First-principles data

CsK3Au2Sb2 in Pm, #6 by DFT (r2SCAN) => minimum optical phonon frequency ω_min at the Γ point (imaginary modes negative) 34.74 cm^-1
CoB in P63/mmc by revTPSS => average DOS within approximately ±0.2 eV of the Fermi level 0.203 states/eV per atom, ⟨vF⟩ 4.993 10⁵ m/s
NbMoSSe3 in P3m1 by DFT (r2SCAN) => average DOS within approximately ±0.2 eV of the Fermi level 0.443 states/eV per atom
Ba2TcH7 in Cm, #8 by HISS+SOC => average volume per atom 14.1 Å³/atom